Calculations on LiScZn4Ge4 in #99 with SevenNet-0 (machine-learned potential) yield a formation energy of -0.16 eV/atom.

Calculations on Cd7S3Se2Te2 in #44 with PBEsol+D3(BJ) (remark: doubtful: it includes the strain energy of another functional's geometry) yield a formation energy of -0.44 eV/atom.

With WC, we obtain for ZrSiC2 in #186 a formation energy of 0.01 eV/atom.

With DFT-PBEsol, we obtain for PbZn4S5 in #160 a formation energy of -0.67 eV/atom.

With DFT-PBE, we obtain for MoNi2 in #139 a formation energy of -0.01 eV/atom.

With PBEsol+D3, we obtain for defect stannite ZnIn2Se4 in I-42m a formation energy of -0.58 eV/atom.

With SevenNet-0 (machine-learned potential), we obtain for Cd2SnSiN4 in Pc a formation energy of -0.15 eV/atom.

With SevenNet-l3i5 (machine-learned potential), we obtain for Cd4S2SeTe in P4mm (remark: doubtful: it includes the strain energy of another functional's geometry) a formation energy of -0.43 eV/atom.

With MACE-MPA-0 (machine-learned potential), we obtain for GaNbO4 in #14 a formation energy of -2.24 eV/atom.

With DFT (LDA), we obtain for GeSi5 in #156 a formation energy of 0.01 eV/atom.

With rev-vdW-DF2, we obtain for SnGeBi2S5 in #160 a formation energy of -0.42 eV/atom.

With SCAN, we obtain for LiHgSnSb2 in #115 (remark: doubtful: it includes the strain energy of another functional's geometry) a formation energy of -0.10 eV/atom.

With PBE+U, we obtain for Ni2ZrO4 in #15 a formation energy of -2.27 eV/atom.

With DFT (LDA), we obtain for HfGeTiO6 in #156 a formation energy of -2.81 eV/atom.

With DFT-r2SCAN, we obtain for BaLa2ZrO6 in #14 (remark: doubtful: it includes the strain energy of another functional's geometry) a formation energy of -3.47 eV/atom.

With DFT-PBE, we obtain for TlBiTeSe in #12 a formation energy of -0.37 eV/atom.

Calculations on TaMoTe4 in #187 with rev-vdW-DF2 yield a formation energy of -0.28 eV/atom.

Calculations on Al3NPAs in #156 with DFT-r2SCAN yield a formation energy of -0.64 eV/atom.

With SevenNet-l3i5 (machine-learned potential), we obtain for ZnAl2S4 in I-4 a formation energy of -1.03 eV/atom.

With DFT-PBEsol, we obtain for RbCs4F3Br2 in P4/mmm a formation energy of -2.45 eV/atom.

Calculations on WCo2Al in Fm-3m with MACE-MPA-0 (machine-learned potential) yield a formation energy of -0.20 eV/atom.

Calculations on rhombohedral BiAlO3 in R3c with PBE+D3(BJ) yield a formation energy of -2.20 eV/atom.

With DFT-PBEsol, we obtain for WTi3Si2Ge2 in #25 a formation energy of -0.42 eV/atom.

Calculations on Ba2ScNbO6 in #25 with DFT-PBE (remark: doubtful: it includes the strain energy of another functional's geometry) yield a formation energy of -3.06 eV/atom.